zinc-blende GeSi (F-43m), W on Si's site, ordered model, neutral, 2 unpaired electrons; HSE06 (partly with r²SCAN force constants) + T-matrix (remark: not checked against measurements; leaves out scattering by the defect's spin or reorientation; from a small supercell, whose images affect the defect strongly; the real, disordered material conducts heat much less well); resonance frequency for phonon scattering 1.9 THz
hydroxylated anatase TiO$_2$(001) with 4.7 terminal OH/nm², reaction OH* + EtSH → SEt* + H2O (surface group's replacement), 1.28 nm² cell; transition-state theory on HSE06-D3(BJ)//r²SCAN+rVV10 (remark: not checked against measurements; the barrier may be largely the molecule's release from another site; the products lie above the transition state); lg(k/s⁻¹), adsorbed state → TS, at 300 °C 5.0; lg(k/s⁻¹), adsorbed state → TS, at 400 °C 6.1
reactant complex of the gas-phase ligand exchange MoH2Cp2 + AlH3 → MoH3Cp + AlH2Cp, singlet; ωB97M-V//ωB97X-D3(BJ) (remark: not checked against measurements); ΔH_298 with respect to the isolated reactants -92.0 kJ/mol
the aqueous conversion of [VO2(C2H3O2)(OH)]⁻ (tetrahedral, singlet, ligand bound by 1 carboxyl O) to [VO2(C2H3O2)(OH)]⁻ (trigonal bipyramidal, singlet, ligand bound by 2 carboxyl O), ligand, in any protonation state: acetate; PBE0-D3(BJ)/SMD//B3LYP-D4 with no outer waters (remark: not checked against measurements); standard free energy change ΔG° at 25 °C 8.5 kJ/mol
Y-Zn-Sn compound YZnSn$_2$ (P4/nmm, #129), r2SCAN structure; PBEsol + Boltzmann transport with a constant mean free path (remark: not checked against measurements); transverse Lorentz-force magnetoresistance Δρ/ρ (mean over three axes, B × MFP = 100 T nm) 2.9 %; transverse Lorentz-force magnetoresistance Δρ/ρ (mean over three axes, B × MFP = 1000 T nm) 71 %; longitudinal orbital magnetoresistance Δρ/ρ at Bℓ = 100 T nm, averaged over three axes 1.8 %; longitudinal orbital magnetoresistance Δρ/ρ at Bℓ = 1000 T nm, averaged over three axes 36 %
alpha-aluminum oxide (R$\bar{3}$c, #167), interstitial Na ($\mathrm{Na_{i}}$), charge +1, no free-carrier scattering, 1e20 defects/cm³; HSE06 (partly with r²SCAN force constants) + T-matrix and Boltzmann transport (remark: the same calculation in r2SCAN missed its lab check on dopants that give free carriers; the defect's scattering is probably a little low); mean phonon-defect scattering rate τ⁻¹ at 2 THz from the force-constant perturbation V$_K$ alone 0.27 ns⁻¹; mean phonon-defect scattering rate τ⁻¹ at 3 THz from the force-constant perturbation V$_K$ alone 1.5 ns⁻¹; mean phonon-defect scattering rate τ⁻¹ at 4 THz from the force-constant perturbation V$_K$ alone 5.1 ns⁻¹; mean phonon-defect scattering rate τ⁻¹ at 6 THz from the force-constant perturbation V$_K$ alone 42 ns⁻¹; mean phonon-defect scattering rate τ⁻¹ at 8 THz from the force-constant perturbation V$_K$ alone 130 ns⁻¹; mean phonon-defect scattering rate τ⁻¹ at 12 THz from the force-constant perturbation V$_K$ alone 170 ns⁻¹
amorphous SiO$_2$ with 4.1 OH per 100 Å² of surface, reaction O-H* + SiMe3(NHSiMe3) → O-SiMe3* + SiMe3(NH2) (SiMe3(NHSiMe3) = hexamethyldisilazane), 1.45 nm² cell, gas at 10 Pa; transition-state theory on rev-vdW-DF2//r²SCAN+rVV10 (remark: this method missed its lab check on sticking probabilities; one patch of a glass that a learned potential made; the reference surface relaxed to a lower form; the slab has a lower form); Arrhenius activation energy of the reaction from the adsorbed state at 250 °C 0.61 eV; log10 k$_{fwd}$ (k$_{fwd}$ in s⁻¹, adsorbed reactant) at 250 °C 5.6; log10 of the rate constant of the reverse reaction in s⁻¹ at 250 °C 4.0; log10 of the reaction probability per surface collision at 250 °C -3.6
non-crystalline In–Ga–Zn oxide with [In]:[Ga]:[Zn] = 3:1:2, O atom (bonded to 2 In, 1 Ga and 1 Zn; 2.76 Å from the defect) at interstitial H (charge -1; as a hydroxyl; nearest metals Zn at 2.5 Å, Ga at 2.9 Å, In at 2.9 Å, Ga at 2.9 Å and In at 3.0 Å); LAK on r²SCAN geometries (remark: such values missed their lab check; a learned potential made the glass; it may ionize in a larger cell; metals trap two of the electrons, and in HSE06 such forms are almost never as stable as charge +1); ¹⁷O C_Q 3.06 MHz
the reaction SiI3OC(CH3)(CHC(CH3)(O))* → acac* + SiI3* on Si-terminated IrSi(011) (axes b < a < c), acac: acetylacetonate; harmonic transition-state theory on RPBE//rev-vdW-DF2 (remark: a lower, chelated state may have been missed; only an estimate, as no saddle converged; further bonds break past the saddle); log10 of the rate constant of the forward reaction in s⁻¹ at 200 °C 2.2; log10 of the rate constant of the forward reaction in s⁻¹ at 300 °C 4.0; log10 of the rate constant of the forward reaction in s⁻¹ at 400 °C 5.3
clean ruthenium (0001) surface, reaction AlH3(NMe3) → AlH2(NMe3)* + H* (AlH3(NMe3) = trihydrido(trimethylamine)aluminium), 1.01 nm² cell, gas at 10 Pa; transition-state theory on optB88-vdW//r²SCAN+rVV10 (remark: r2SCAN+rVV10 missed its lab check on sticking probabilities; assumes that the H is carried off); log10(r$_{net}$ / s⁻¹) per site at 150 °C, competing reactions neglected 4.4; log10(r$_{net}$ / s⁻¹) per site at 250 °C, competing reactions neglected 4.4; log10(r$_{net}$ / s⁻¹) per site at 350 °C, competing reactions neglected 4.3; log10(r$_{net}$ / s⁻¹) per site at 450 °C, competing reactions neglected 4.3
gaseous InMe2Ph; PBE0-D3(BJ); dipole moment 0.22 D; energy of the highest occupied molecular orbital -7.05 eV; theoretical energy difference between the LUMO and the HOMO 5.83 eV; vibrational zero-point energy 421.5 kJ/mol; absolute entropy at 298 K (standard state) 451 J/(mol K); ω of the strongest IR band (harmonic) 728 1/cm
gaseous BaMe⁻, singlet, anion of: methylbarium; ωB97X-D3(BJ); ZPE correction 0.859 eV; lowest harmonic vibrational frequency 277 1/cm; maximum harmonic vibrational wavenumber 3002 1/cm